{"formula": "tetragonal Ti5SbP2", "sg": "#140", "xc": "DFT-r2SCAN", "density of states within about 0.4 eV of the Fermi level [states/eV per atom]": 0.617}
{"formula": "tetragonal intermetallic TiCrCo2", "sg": "#123", "case": "neutral vacant Cr site (Va_Cr), 32 atoms/cell", "xc": "DFT-PBEsol", "density of states within about 0.4 eV of the Fermi level [states/eV per atom]": 0.795, "spin polarisation near the Fermi level [%]": 53.03, "net spin moment of the cell [μB]": 26.71, "largest spin moment on one atom [μB]": 2.085}